Relaxed structures from a DFT study of Be on Al's site at the Al core of the 30° Shockley partial in AlSb (F-43m)

They can include metastable forms and reference structures, such as a clean host or a free molecule. Learned potentials proposed many of the starting structures, and made any amorphous part.

The defect in the dipole's cell (Al287BeSb288, charge -1), relaxed in r2SCAN:
576
Lattice="23.3494 -21.4254 1.0394 22.1577 21.4254 -0.9375 0 0 17.4789" pbc="T T T"
Sb 13.611 10.26 -0.399
Al 31.295 11.135 -0.33
Al 16.152 11.152 -0.262
Sb 18.73 6.689 -0.211
Sb 26.311 6.667 -0.178
Al 21.261 7.568 -0.176
Al 28.828 7.55 -0.238
Sb 21.228 10.241 -0.19
Sb 28.79 10.223 -0.242
Al 23.753 11.124 -0.185
Sb 16.171 13.828 -0.233
Al 18.708 14.709 -0.155
Al 26.269 14.687 -0.179
Sb 23.873 3.105 -0.091
Al 18.802 4.017 -0.139
Al 26.39 3.994 -0.118
Sb 23.752 13.8 -0.146
Sb 18.775 17.382 -0.064
Sb 26.294 17.364 -0.096
Al 24.005 0.433 0.041
Al 16.573 0.46 0.047
Al 21.31 18.28 -0.037
Sb 14.118 -0.487 0.135
Al 14.141 -3.169 0.299
Al 29.284 -3.121 0.254
Sb 31.931 -7.541 0.422
Sb 34.621 -3.85 0.437
Al 11.684 -6.87 0.5
Al 34.458 -6.54 0.524
Sb 11.711 -4.239 0.508
Sb 9.135 -7.634 0.642
Al 6.639 -3.151 0.772
Be 37.048 -3.071 0.913
Sb 6.695 -0.457 0.932
Al 4.245 0.486 1.045
Sb 44.893 -0.464 1.166
Al 42.386 0.433 1.231
Sb 4.606 3.144 1.32
Sb 37.192 -0.571 1.36
Al 7.174 4.016 1.393
Sb 7.237 6.696 1.494
Al 37.579 4.072 1.614
Sb 37.618 6.736 1.655
Al 9.789 7.56 1.7
Sb 12.44 3.077 1.825
Sb 35.08 3.229 1.804
Al 32.59 7.611 1.804
Sb 32.568 10.274 1.831
Al 12.345 11.196 1.758
Sb 14.911 6.689 1.867
Sb 30.096 6.674 1.938
Sb 17.427 10.255 1.935
Sb 10.436 -0.67 1.997
Al 14.968 4.012 1.952
Al 30.165 3.996 2.003
Sb 22.527 6.673 2.018
Al 17.448 7.579 1.96
Al 25.05 7.556 2.007
Sb 25.012 10.229 1.996
Al 19.961 11.137 1.993
Al 27.531 11.112 1.952
Sb 19.972 13.812 2.03
Sb 27.519 13.784 1.987
Al 22.499 14.699 2.049
Sb 32.756 -0.458 2.123
Sb 20.077 3.117 2.069
Sb 27.657 3.105 2.07
Al 22.602 4 2.082
Sb 22.552 17.376 2.14
Al 25.074 18.28 2.117
Sb 25.307 -0.459 2.22
Al 20.24 0.449 2.244
Al 27.822 0.431 2.18
Sb 17.732 -0.448 2.292
Al 12.82 0.45 2.252
Sb 20.398 -18.307 2.396
Al 22.912 -17.394 2.358
Sb 22.989 -14.717 2.441
Al 22.991 -6.687 2.448
Sb 22.932 -4.013 2.375
Al 17.878 -3.122 2.403
Al 25.457 -3.13 2.38
Al 17.969 -13.81 2.506
Al 25.515 -13.823 2.451
Sb 17.976 -11.137 2.533
Sb 25.546 -11.145 2.482
Al 28.079 -10.255 2.528
Al 20.491 -10.249 2.483
Sb 20.47 -7.575 2.465
Sb 28.076 -7.578 2.499
Al 15.42 -6.708 2.55
Sb 15.377 -4.031 2.499
Sb 30.588 -4.005 2.475
Al 33.135 -3.091 2.492
Al 30.612 -6.68 2.576
Al 10.397 -3.285 2.619
Al 35.111 0.669 2.575
Sb 33.168 -11.17 2.688
Al 12.935 -10.293 2.675
Sb 12.92 -7.628 2.71
Sb 35.722 -7.538 2.731
Al 7.872 -6.759 2.841
Sb 7.883 -4.094 2.905
Sb 38.248 -3.96 2.935
Al 38.262 -6.633 2.973
Al 8.16 0.459 3.002
Al 40.818 -3.157 3.154
Sb 3.076 -0.461 3.237
Al 0.58 0.455 3.299
Sb 41.138 -0.484 3.395
Al 38.624 0.365 3.453
Sb 8.5 3.086 3.561
Sb 38.798 3.077 3.741
Al 11.077 3.918 3.942
Sb 11.075 6.622 3.915
Al 36.367 7.603 3.86
Al 33.878 4.158 3.995
Sb 33.831 6.803 3.992
Al 13.609 7.566 4.028
Sb 13.611 10.259 3.968
Al 31.31 11.134 4.036
Al 28.836 7.563 4.128
Sb 28.797 10.236 4.126
Al 16.148 11.158 4.105
Sb 16.164 13.84 4.128
Sb 16.256 3.116 4.178
Sb 31.429 3.1 4.174
Al 18.793 4.006 4.235
Al 26.391 3.995 4.248
Sb 18.724 6.68 4.16
Sb 26.321 6.67 4.189
Al 21.256 7.564 4.196
Sb 21.229 10.239 4.179
Al 23.755 11.127 4.185
Sb 23.763 13.804 4.221
Al 18.704 14.708 4.218
Al 26.284 14.695 4.189
Al 31.533 0.402 4.325
Sb 23.877 3.108 4.275
Sb 18.748 17.383 4.301
Sb 26.337 17.376 4.27
Al 21.286 18.28 4.333
Sb 21.538 -0.452 4.417
Sb 29.027 -0.463 4.411
Al 24.045 0.437 4.396
Al 16.408 0.453 4.444
Sb 24.161 -18.291 4.537
Al 19.134 -17.411 4.593
Al 26.696 -17.385 4.552
Sb 26.778 -14.708 4.64
Al 21.725 -13.827 4.633
Sb 24.259 -7.579 4.642
Sb 19.151 -4.018 4.584
Sb 26.74 -4.021 4.587
Al 21.663 -3.124 4.551
Al 29.272 -3.125 4.623
Sb 13.878 -0.468 4.562
Sb 19.209 -14.727 4.672
Al 29.317 -13.82 4.708
Sb 21.748 -11.147 4.665
Sb 29.359 -11.138 4.728
Al 16.718 -10.258 4.729
Al 24.272 -10.255 4.662
Sb 16.697 -7.587 4.719
Al 19.208 -6.691 4.652
Al 26.79 -6.695 4.669
Al 14.098 -3.139 4.673
Sb 14.213 -11.164 4.827
Al 31.901 -10.243 4.847
Sb 31.921 -7.551 4.788
Sb 34.489 -3.901 4.776
Al 11.625 -6.698 4.878
Al 34.459 -6.601 4.881
Sb 11.589 -3.999 4.892
Sb 9.129 -7.621 5.011
Al 6.704 -3.157 5.137
Al 37.092 -3.113 5.203
Sb 6.973 -0.473 5.242
Al 35.13 0.7 5.2
Al 4.442 0.454 5.375
Sb 44.812 -0.462 5.56
Al 42.308 0.442 5.629
Sb 37.441 -0.485 5.704
Sb 4.636 3.128 5.679
Al 7.192 4.006 5.743
Al 37.608 4.066 5.943
Sb 7.247 6.689 5.851
Sb 37.628 6.732 6.022
Sb 35.12 3.216 6.125
Al 9.794 7.556 6.063
Al 12.345 11.185 6.129
Sb 12.399 3.051 6.218
Sb 14.898 6.67 6.241
Al 32.584 7.618 6.203
Sb 32.566 10.279 6.213
Al 14.946 3.987 6.33
Al 30.154 4.001 6.34
Sb 30.09 6.678 6.307
Al 17.438 7.569 6.329
Sb 17.423 10.247 6.299
Al 27.53 11.107 6.323
Sb 20.084 3.118 6.436
Sb 27.648 3.104 6.44
Sb 22.53 6.673 6.385
Al 25.052 7.554 6.374
Sb 25.011 10.227 6.366
Al 19.959 11.13 6.36
Sb 19.977 13.806 6.395
Sb 27.514 13.778 6.363
Al 22.503 14.699 6.413
Sb 32.973 -0.393 6.469
Al 22.607 4 6.45
Sb 22.556 17.376 6.494
Al 25.08 18.285 6.469
Sb 17.761 -0.454 6.593
Sb 25.275 -0.463 6.612
Al 20.262 0.448 6.577
Al 27.778 0.43 6.582
Al 22.9 -17.393 6.731
Sb 20.379 -18.301 6.767
Sb 22.982 -14.715 6.812
Al 25.509 -13.815 6.823
Sb 20.468 -7.575 6.841
Al 22.989 -6.689 6.822
Sb 15.38 -4.038 6.84
Sb 22.929 -4.016 6.751
Sb 30.596 -3.986 6.844
Al 17.88 -3.126 6.758
Al 25.453 -3.132 6.753
Al 12.664 0.432 6.805
Al 17.975 -13.809 6.871
Sb 17.977 -11.136 6.907
Sb 25.546 -11.137 6.851
Al 20.492 -10.249 6.856
Al 28.081 -10.249 6.901
Sb 28.084 -7.569 6.869
Al 15.425 -6.713 6.904
Al 30.623 -6.669 6.947
Al 33.134 -3.044 6.885
Al 12.935 -10.297 7.01
Sb 12.924 -7.634 7.005
Sb 33.168 -11.174 7.056
Sb 35.712 -7.546 7.111
Al 7.866 -6.77 7.22
Al 10.371 -3.28 7.195
Sb 7.86 -4.108 7.313
Al 38.261 -6.687 7.359
Sb 38.299 -4.008 7.453
Al 40.859 -3.137 7.548
Sb 3.121 -0.454 7.529
Al 0.619 0.456 7.614
Al 8 0.487 7.558
Sb 10.368 -0.662 7.81
Sb 41.056 -0.459 7.82
Al 38.545 0.465 7.953
Sb 8.461 3.116 7.953
Sb 38.783 3.142 8.131
Al 36.364 7.607 8.225
Al 11.054 3.933 8.324
Al 33.875 4.044 8.34
Sb 11.065 6.631 8.289
Sb 13.611 10.257 8.341
Sb 33.855 6.719 8.351
Al 13.605 7.565 8.399
Al 31.295 11.133 8.408
Sb 16.277 3.118 8.544
Sb 31.396 3.128 8.533
Sb 18.729 6.691 8.529
Al 28.828 7.549 8.501
Sb 21.227 10.241 8.55
Sb 28.791 10.223 8.498
Al 16.154 11.14 8.478
Sb 16.18 13.819 8.507
Al 31.619 0.463 8.613
Sb 23.874 3.105 8.648
Al 18.802 4.019 8.601
Al 26.39 3.993 8.621
Sb 26.312 6.666 8.561
Al 21.261 7.568 8.564
Al 23.753 11.125 8.555
Sb 23.751 13.801 8.594
Al 18.719 14.702 8.584
Al 26.269 14.688 8.56
Sb 26.29 17.364 8.643
Sb 29.105 -0.452 8.746
Sb 18.784 17.377 8.676
Al 21.321 18.281 8.703
Sb 21.491 -0.452 8.799
Al 24.006 0.433 8.78
Al 16.573 0.461 8.786
Sb 24.171 -18.291 8.896
Al 26.706 -17.388 8.907
Al 21.65 -3.123 8.923
Sb 14.118 -0.487 8.875
Al 19.141 -17.4 8.974
Sb 19.21 -14.719 9.046
Sb 26.782 -14.711 9
Al 21.727 -13.823 9.006
Sb 21.753 -11.145 9.036
Al 24.276 -10.252 9.034
Sb 24.266 -7.576 9.012
Al 19.195 -6.689 9.024
Al 26.796 -6.689 9.039
Sb 19.135 -4.013 8.957
Sb 26.746 -4.014 8.957
Al 14.141 -3.169 9.038
Al 29.279 -3.119 8.995
Al 29.324 -13.831 9.071
Sb 29.36 -11.146 9.095
Al 16.707 -10.258 9.1
Sb 16.68 -7.583 9.092
Sb 14.191 -11.145 9.196
Al 31.899 -10.25 9.217
Sb 31.914 -7.556 9.162
Al 11.684 -6.871 9.239
Sb 11.711 -4.239 9.247
Sb 34.466 -3.906 9.161
Al 34.449 -6.608 9.265
Sb 9.135 -7.635 9.381
Al 6.636 -3.152 9.512
Al 37.03 -3.068 9.651
Sb 6.694 -0.458 9.672
Al 4.243 0.485 9.784
Sb 44.897 -0.463 9.905
Al 42.394 0.443 9.971
Sb 37.197 -0.407 10.105
Sb 4.605 3.143 10.059
Al 7.173 4.015 10.133
Sb 7.236 6.694 10.234
Al 37.58 4.071 10.353
Sb 37.619 6.735 10.394
Al 9.788 7.556 10.441
Sb 35.073 3.25 10.547
Al 32.59 7.611 10.541
Al 12.345 11.183 10.502
Sb 12.44 3.077 10.565
Sb 14.911 6.689 10.608
Sb 32.568 10.273 10.569
Sb 10.435 -0.67 10.736
Al 14.968 4.012 10.692
Al 30.166 3.994 10.744
Sb 30.097 6.673 10.677
Al 17.447 7.58 10.702
Al 25.05 7.556 10.747
Sb 25.012 10.229 10.735
Sb 17.425 10.257 10.681
Al 19.961 11.135 10.734
Al 27.531 11.112 10.691
Sb 27.519 13.784 10.726
Sb 20.077 3.117 10.808
Sb 27.657 3.104 10.81
Al 22.602 4 10.821
Sb 22.527 6.673 10.757
Sb 19.973 13.811 10.775
Al 22.5 14.7 10.79
Sb 32.745 -0.458 10.862
Al 27.822 0.431 10.923
Sb 22.549 17.376 10.886
Al 25.073 18.281 10.858
Sb 25.307 -0.459 10.96
Sb 17.732 -0.448 11.031
Al 20.24 0.449 10.983
Al 12.82 0.45 10.992
Sb 20.398 -18.3 11.134
Al 22.915 -17.393 11.097
Sb 22.933 -4.013 11.116
Al 17.878 -3.122 11.143
Al 25.459 -3.13 11.124
Sb 22.989 -14.716 11.18
Al 17.971 -13.81 11.245
Al 25.516 -13.823 11.191
Sb 25.545 -11.145 11.221
Al 20.492 -10.249 11.223
Sb 20.471 -7.575 11.204
Sb 28.075 -7.579 11.24
Al 22.992 -6.687 11.188
Sb 15.377 -4.032 11.238
Sb 30.572 -4.008 11.223
Sb 17.976 -11.137 11.272
Al 28.078 -10.257 11.27
Al 15.42 -6.708 11.289
Al 30.61 -6.685 11.325
Al 33.105 -3.081 11.289
Sb 33.166 -11.173 11.43
Al 12.936 -10.295 11.413
Sb 12.921 -7.63 11.45
Al 10.396 -3.285 11.358
Al 35.061 0.711 11.365
Sb 35.716 -7.548 11.485
Al 7.872 -6.759 11.58
Sb 7.882 -4.094 11.644
Al 38.268 -6.691 11.726
Al 8.16 0.459 11.741
Sb 38.316 -4.015 11.827
Al 40.879 -3.148 11.914
Sb 3.076 -0.461 11.978
Al 0.58 0.456 12.043
Sb 41.151 -0.476 12.138
Al 38.651 0.392 12.249
Sb 8.5 3.086 12.301
Sb 38.802 3.097 12.49
Al 36.368 7.602 12.601
Al 11.077 3.918 12.682
Al 33.872 4.17 12.744
Sb 11.075 6.622 12.656
Sb 33.83 6.811 12.734
Sb 13.61 10.259 12.715
Al 13.609 7.565 12.77
Al 31.31 11.134 12.775
Sb 16.256 3.116 12.918
Sb 31.429 3.098 12.917
Sb 18.724 6.68 12.9
Sb 26.321 6.67 12.928
Al 21.256 7.564 12.935
Al 28.836 7.562 12.867
Sb 21.229 10.239 12.919
Sb 28.797 10.236 12.865
Al 23.755 11.127 12.924
Al 16.147 11.159 12.856
Sb 16.161 13.842 12.898
Al 26.284 14.695 12.929
Sb 23.878 3.108 13.015
Al 18.793 4.006 12.974
Al 26.392 3.995 12.988
Sb 23.763 13.804 12.962
Al 18.704 14.708 12.961
Sb 26.337 17.376 13.01
Al 24.045 0.437 13.136
Al 31.534 0.399 13.079
Sb 18.75 17.382 13.074
Al 21.287 18.28 13.085
Sb 21.538 -0.452 13.156
Sb 29.028 -0.463 13.154
Al 16.408 0.452 13.184
Sb 24.16 -18.291 13.278
Al 19.143 -17.404 13.338
Al 26.696 -17.385 13.292
Sb 19.151 -4.018 13.324
Sb 26.742 -4.02 13.332
Al 21.663 -3.124 13.291
Sb 13.878 -0.468 13.302
Sb 19.212 -14.722 13.413
Sb 26.778 -14.708 13.38
Al 21.728 -13.824 13.374
Al 29.317 -13.819 13.449
Sb 21.749 -11.145 13.405
Al 24.273 -10.254 13.403
Sb 24.26 -7.578 13.382
Al 19.209 -6.691 13.391
Al 26.791 -6.694 13.412
Al 14.098 -3.139 13.412
Al 29.275 -3.125 13.382
Sb 29.359 -11.137 13.468
Al 16.719 -10.258 13.469
Sb 16.697 -7.587 13.458
Sb 31.921 -7.55 13.534
Sb 34.492 -3.899 13.539
Sb 14.214 -11.165 13.567
Al 31.901 -10.242 13.59
Al 11.625 -6.699 13.616
Al 34.459 -6.6 13.641
Sb 11.589 -4 13.631
Sb 9.129 -7.622 13.75
Al 6.704 -3.157 13.876
Sb 6.973 -0.473 13.981
Al 35.124 0.704 13.982
Al 37.087 -3.117 14.058
Al 4.442 0.455 14.116
Sb 44.812 -0.462 14.303
Al 42.308 0.442 14.389
Sb 4.637 3.128 14.419
Sb 37.442 -0.477 14.464
Al 7.192 4.008 14.483
Sb 7.248 6.69 14.591
Al 37.609 4.069 14.702
Sb 37.628 6.734 14.766
Al 9.795 7.56 14.803
Sb 35.118 3.228 14.871
Al 32.583 7.622 14.947
Al 12.345 11.198 14.873
Sb 12.399 3.051 14.957
Sb 14.899 6.67 14.982
Sb 30.09 6.679 15.047
Sb 17.424 10.246 15.044
Sb 32.566 10.282 14.954
Al 14.946 3.987 15.07
Al 30.155 4.001 15.082
Sb 22.53 6.673 15.125
Al 17.439 7.568 15.07
Al 25.052 7.554 15.113
Sb 25.012 10.227 15.105
Al 19.959 11.131 15.101
Al 27.53 11.107 15.062
Sb 19.975 13.806 15.138
Sb 27.514 13.778 15.102
Sb 32.971 -0.411 15.218
Sb 20.084 3.117 15.175
Sb 27.648 3.105 15.18
Al 22.607 4 15.19
Al 22.502 14.698 15.154
Sb 22.56 17.375 15.241
Al 25.083 18.285 15.211
Sb 17.761 -0.454 15.333
Al 20.262 0.448 15.316
Al 27.779 0.431 15.325
Sb 25.275 -0.462 15.352
Sb 20.379 -18.3 15.512
Al 22.9 -17.392 15.473
Sb 22.928 -4.015 15.491
Al 17.88 -3.126 15.497
Al 25.451 -3.132 15.495
Al 12.664 0.432 15.544
Sb 22.983 -14.714 15.553
Al 17.976 -13.808 15.614
Al 25.51 -13.813 15.563
Sb 17.977 -11.135 15.647
Sb 25.547 -11.136 15.591
Al 20.492 -10.249 15.596
Al 28.082 -10.246 15.642
Sb 20.468 -7.574 15.581
Sb 28.087 -7.566 15.61
Al 15.425 -6.712 15.644
Al 22.989 -6.689 15.562
Sb 15.379 -4.038 15.579
Sb 30.621 -3.98 15.593
Al 12.935 -10.296 15.749
Sb 12.924 -7.633 15.744
Al 30.626 -6.661 15.695
Al 33.18 -3.062 15.698
Sb 33.17 -11.17 15.798
Sb 35.716 -7.535 15.864
Al 10.371 -3.28 15.934
Al 7.866 -6.77 15.959
Al 38.253 -6.624 16.116
Sb 7.861 -4.108 16.052
Sb 38.226 -3.958 16.342
Al 40.801 -3.146 16.304
Sb 3.121 -0.454 16.269
Al 8 0.488 16.297
Al 0.619 0.456 16.357
Sb 10.368 -0.662 16.549
Sb 41.04 -0.464 16.563
Sb 8.461 3.117 16.692
Al 38.519 0.444 16.752
Sb 38.781 3.129 16.881
Sb 11.066 6.633 17.028
Al 36.363 7.611 16.967
Al 11.054 3.934 17.064
Al 33.876 4.046 17.09
Sb 33.855 6.721 17.093
Al 13.605 7.569 17.138
Sb 16.277 3.118 17.284
Sb 31.396 3.128 17.273
Al 31.625 0.463 17.361
Sb 21.491 -0.451 17.538
Sb 29.108 -0.453 17.486
Sb 24.172 -18.291 17.637
Al 26.707 -17.386 17.647
Al 19.134 -17.404 17.719
Sb 26.784 -14.709 17.739
Al 21.725 -13.824 17.747
Sb 19.134 -4.013 17.696
Sb 26.748 -4.013 17.695
Al 21.649 -3.123 17.662
Sb 19.209 -14.722 17.787
Al 29.326 -13.826 17.811
Sb 21.752 -11.145 17.776
Sb 29.365 -11.141 17.835
Al 16.707 -10.257 17.84
Al 24.276 -10.253 17.774
Sb 16.68 -7.582 17.831
Sb 24.266 -7.576 17.751
Al 19.195 -6.688 17.763
Al 26.796 -6.688 17.778
Sb 14.191 -11.142 17.936
Al 31.905 -10.235 17.956
